self-diffusion along the boundary of an hcp Ru (202̄1)[12̄10] symmetric tilt bicrystal / RPBE (remark: the same calculation in r2SCAN missed its lab check; may depend on the cell's width) / Em(Ru_i) along [101̄4̄], self-interstitial: 1.97 eV